Simulation summary

* Y2CI2 [P-3m1]: vdW-DF-cx bulk modulus 40 GPa